Calculated properties

Formula	Symmetry	System	Method	Result
KCaAs(100) slab	No. 129	7.6 Å thick film	LDA	EA 3.05 eV
FeBi2HfO6	P21/c	(010) surface, 12.0 Å film	PBEsol	surface energy γ 0.72 J/m2